[Sc(C₂H₄NO₂)₂(H₂O)₃]+ in aqueous media, capped octahedral, singlet, ligand bound by 2 amine N and 2 carboxyl O; ligand, in any protonation state: glycinate by ωB97M-V/SMD//B3LYP-D4 with no outer waters -> Wiberg bond order between scandium and the coordinated carboxyl oxygen 0.47, WBI(Sc–N_amine) 0.33, min. Sc–O(aqua) Wiberg bond order (WBO) 0.30, max. WBI(Sc–OH2) 0.32